First-principles data

* Zr2InN (P63/mmc), -0.75% uniaxial strain along [0001]: hybrid DFT (HSE06) (remark: without LO-TO splitting) top optical phonon 529 cm⁻¹
* LaNi2As2 (I4/mmm): HSEsol volume 16.4 Å³ per atom